{"formula": "Ba2CuO2F", "sg": "R-3m, rhombohedral", "case": "substitutional Mg on the Cu site, 1 in 7", "xc": "r2SCAN+rVV10", "net spin moment of the cell [μB]": 1, "largest spin moment on one atom [μB]": 0.049}
{"formula": "In2Ga4P5As", "sg": "P3m1, trigonal", "case": "substitutional Pb on the Ga site (site 2 of 4), 1 in 16", "xc": "LDA", "remark": "doubtful", "net spin moment of the cell [μB]": 0.435, "largest spin moment on one atom [μB]": 0.049}
{"formula": "La3Mn2Sb3O14", "sg": "R-3m, rhombohedral", "case": "substitutional Bi on the Sb site, 1 in 6", "xc": "AM05", "net spin moment of the cell [μB]": 18, "largest spin moment on one atom [μB]": 4.417}
{"formula": "KCr5Se8", "sg": "C2/m", "case": "neutral Se vacancy (site 4 of 4), 28-atom cell", "xc": "PBEsol", "remark": "doubtful: it relaxed to a cell whose proportions differ from the given one's by over 8%", "net spin moment of the cell [μB]": 31.91, "largest spin moment on one atom [μB]": 3.283}
{"formula": "tetragonal strontium hafnate", "sg": "I4/mcm, tetragonal", "case": "substitutional Ta on the Sr site, 1 in 8", "xc": "SCAN+rVV10", "net spin moment of the cell [μB]": 3, "largest spin moment on one atom [μB]": 1.824}
{"formula": "CuFeCl3Br", "sg": "P1, triclinic", "case": "neutral Br monovacancy, 24-atom cell", "xc": "EV93", "remark": "doubtful", "net spin moment of the cell [μB]": 0.124, "largest spin moment on one atom [μB]": 3.647}
{"formula": "FeAlF6", "sg": "P-31c, trigonal", "case": "neutral Fe monovacancy, 48-atom cell", "xc": "r2SCAN+rVV10", "net spin moment of the cell [μB]": 28, "largest spin moment on one atom [μB]": 4.201}
{"formula": "cubic tungsten trioxide", "case": "substitutional Cu on the W site, 1 in 8", "xc": "MS-B86bl", "net spin moment of the cell [μB]": 2.926, "largest spin moment on one atom [μB]": 0.441}
{"formula": "15R-silicon carbide", "case": "substitutional Nb on the Si site (site 2 of 5), 1 in 20", "xc": "OFR2", "net spin moment of the cell [μB]": 0.907, "largest spin moment on one atom [μB]": 0.547}
{"formula": "Ga2Al5As4Sb3", "sg": "R3m", "case": "neutral Sb vacancy (site 3 of 3), 42-atom cell", "xc": "r2SCAN", "remark": "doubtful: the moment doesn't fit the electron count, so bands are partly filled on this k-mesh", "net spin moment of the cell [μB]": 0.556, "largest spin moment on one atom [μB]": 0.048}
{"formula": "wurtzite BeO", "sg": "P63mc", "case": "H substituting for O, 1 in 36", "xc": "TASK", "net spin moment of the cell [μB]": 0.997, "largest spin moment on one atom [μB]": 0.137}
{"formula": "TiIn7As5Sb3", "sg": "Cm, monoclinic", "case": "far pair", "xc": "r2SCAN+D3(BJ)", "net spin moment of the cell [μB]": 1.997, "largest spin moment on one atom [μB]": 0.872}
{"formula": "BaHf2O5", "sg": "C2/m, monoclinic", "case": "substitutional As on the O site (site 3 of 8), 1 in 30", "xc": "PBEsol", "net spin moment of the cell [μB]": 1, "largest spin moment on one atom [μB]": 0.376}
{"formula": "Ra2TeF2", "sg": "I4/mmm, tetragonal", "case": "substitutional As on the Te site, 1 in 5", "xc": "HSEsol", "net spin moment of the cell [μB]": 1, "largest spin moment on one atom [μB]": 0.689}
{"formula": "wurtzite indium nitride", "case": "substitutional Li on the In site, 1 in 18", "xc": "r2SCAN", "remark": "doubtful: the moment doesn't fit the electron count, so bands are partly filled on this k-mesh", "net spin moment of the cell [μB]": 1.78, "largest spin moment on one atom [μB]": 0.287}
{"formula": "ε-InSe", "sg": "P-6m2", "case": "Ni substituting for In (site 2 of 2), 1 in 16", "xc": "r2SCAN+rVV10", "net spin moment of the cell [μB]": 1, "largest spin moment on one atom [μB]": 0.881}
{"formula": "KTaO3 (potassium tantalate)", "sg": "Pm-3m, cubic", "case": "substitutional Al on the Ta site, 1 in 8", "xc": "PBEsol", "remark": "doubtful: the moment doesn't fit the electron count, so bands are partly filled on this k-mesh", "net spin moment of the cell [μB]": 1.331, "largest spin moment on one atom [μB]": 0.124}
{"formula": "TeOSe", "sg": "P2_1/m, monoclinic", "case": "substitutional P on the Se site, 1 in 8", "xc": "r2SCAN+D3(BJ)-ATM", "net spin moment of the cell [μB]": 1, "largest spin moment on one atom [μB]": 0.508}
{"formula": "SrCu3O4", "sg": "Cmmm", "case": "neutral Sr-on-Cu antisite (site 2 of 2), 32-atom cell", "xc": "r2SCAN+D3(BJ)", "remark": "doubtful", "net spin moment of the cell [μB]": 3, "largest spin moment on one atom [μB]": 0.586}
{"formula": "LaCuW2O8", "sg": "P-1, triclinic", "case": "substitutional F on the O site (site 7 of 8), 1 in 16", "xc": "PBEsol", "net spin moment of the cell [μB]": 1, "largest spin moment on one atom [μB]": 0.235}
{"formula": "triclinic CaGe2O5", "case": "substitutional Ta on the Ca site, 1 in 4", "xc": "PBEsol", "remark": "doubtful: the moment doesn't fit the electron count, so bands are partly filled on this k-mesh", "net spin moment of the cell [μB]": 0.852, "largest spin moment on one atom [μB]": 0.109}
{"formula": "Tl2SeI4", "sg": "I4/mmm", "case": "neutral Tl vacancy, 28-atom cell", "xc": "r2SCAN+rVV10", "net spin moment of the cell [μB]": 0.912, "largest spin moment on one atom [μB]": 0.085}
{"formula": "Rb2PdF3Cl", "sg": "Amm2, orthorhombic", "case": "neutral Rb monovacancy, 28-atom cell", "xc": "OFR2", "net spin moment of the cell [μB]": 1, "largest spin moment on one atom [μB]": 0.187}
{"formula": "RaB2PbO6", "sg": "R-3, rhombohedral", "case": "neutral H interstitial, 40-atom cell", "xc": "PBEsol", "net spin moment of the cell [μB]": 1}
{"formula": "Sc3InAl4N8", "sg": "Pm, monoclinic", "case": "substitutional O on the N site (site 3 of 8), 4.17% O", "xc": "BLYP", "remark": "doubtful: the moment doesn't fit the electron count, so bands are partly filled on this k-mesh", "net spin moment of the cell [μB]": 0.888, "largest spin moment on one atom [μB]": 0.209}
{"formula": "Cs2TeO2F4", "sg": "C2/m", "case": "N substituting for O, 1 in 8", "xc": "r2SCAN", "net spin moment of the cell [μB]": 1, "largest spin moment on one atom [μB]": 0.728}
{"formula": "LiSr2CuO4", "sg": "P4/mmm", "case": "Mg substituting for Li, 1 in 4", "xc": "HSE06", "remark": "doubtful", "net spin moment of the cell [μB]": 0.999, "largest spin moment on one atom [μB]": 0.449}
{"formula": "NaMnO4 (sodium permanganate)", "sg": "P2_1/c, monoclinic", "case": "neutral Na monovacancy, 24-atom cell", "xc": "LDA", "net spin moment of the cell [μB]": 1, "largest spin moment on one atom [μB]": 0.338}
{"formula": "CdSbO3", "sg": "R3", "case": "neutral Cd vacancy (site 2 of 2), 30-atom cell", "xc": "HSEsol", "remark": "doubtful", "net spin moment of the cell [μB]": 0.222, "largest spin moment on one atom [μB]": 0.133}
{"formula": "In3Al3B2N8", "sg": "Cmm2, orthorhombic", "case": "substitutional Sn on the In site (site 2 of 2), 1 in 6", "xc": "LDA", "remark": "doubtful", "net spin moment of the cell [μB]": 0.496, "largest spin moment on one atom [μB]": 0.063}
{"formula": "BaV3O8", "sg": "P2_1/m, monoclinic", "case": "substitutional F on the O site (site 3 of 6), 1 in 32", "xc": "LDA", "remark": "doubtful: the moment doesn't fit the electron count, so bands are partly filled on this k-mesh", "net spin moment of the cell [μB]": 4.77, "largest spin moment on one atom [μB]": 0.832}
{"formula": "SrRuIrO6", "sg": "P312, trigonal", "case": "neutral Sr self-interstitial, 27-atom cell", "xc": "rev-vdW-DF2", "net spin moment of the cell [μB]": 4.945, "largest spin moment on one atom [μB]": 1.117}